Simulation summary

formula; space group; method; ρ(300 K) [μΩ-cm]
MgPd5Se (magnesium palladium selenide); P4/mmm; DFT-PBEsol; 23.9